Simulation summary

a mean-field microkinetic model on r2SCAN+rVV10//rev-vdW-DF2 (worse than guessing on published processes) run on thermal ALD cycle Ni(CH₂CHCH₂)₂ → purge → Al(CH₃)₂Cl → purge → H₂ → purge for Ni₂Al₃ on the Al-terminated (10-11) surface of Ni₂Al₃, doses: 10 Pa for 2 s then 100 Pa for 10 s then 100 Pa for 10 s, with 5 s purges (remark: this model missed its lab check; growth from the precursor alone may be false; the precursor already loosens a ligand as it lands; the model has no sink for the precursor's carbon, so any that stays limits growth; no growth of Ni2Al3; that may be false, as this functional puts deposition too far uphill) finished: net number of Al atoms deposited per unit area per cycle at 100 °C = 0.00 atoms/nm², net number of Ni atoms deposited per unit area per cycle at 100 °C = 0.00 atoms/nm²
a mean-field microkinetic model on r2SCAN+rVV10//rev-vdW-DF2 (worse than guessing on published processes) run on thermal ALD recipe for NiAl on aluminum-terminated NiAl(100) with Ni(iPr-dad)2 dosed before Al(C₂H₅)₃, doses: 10 Pa for 2 s then 100 Pa for 10 s, with 5 s purges, iPr-dad: 1,4-diisopropyl-1,4-diazabutadiene (remark: this model missed its lab check; the model has no sink for the precursor's carbon, so any that stays limits growth; no growth of NiAl, with solid C favoured; that may be false, as this functional puts deposition too far uphill; the co-reactant alone keeps depositing its own metal) finished: net number of Al atoms deposited per unit area per cycle at 200 °C = 0.30 atoms/nm², net number of Ni atoms deposited per unit area per cycle at 200 °C = 0.00 atoms/nm²